| compound | symmetry | functional | calculated insulating-spin bandgap [eV] |
|---|---|---|---|
| K2MgRh2O6 | R-3 | r2SCAN meta-GGA | 2.64 |
| Cu2F3 | C2/c | r2SCAN meta-GGA | 1.67 |
| KNiUSe3 | Cmcm | r2SCAN+rVV10 | 1.50 |
| Ag3MoI2Cl6 | C2/m | r2SCAN+U+rVV10 | 1.84 |
| Rb3Cu2NiCl9 | P-3m1 | r2SCAN+U | 2.41 |
| Sr2YbReO6 | Fm-3m | r2SCAN meta-GGA | 1.21 |
| Ba2RhTiO6 | Fm-3m | r2SCAN meta-GGA | 1.48 |
| NaBa4Mn2O9 | P321 | r2SCAN+U | 3.29 |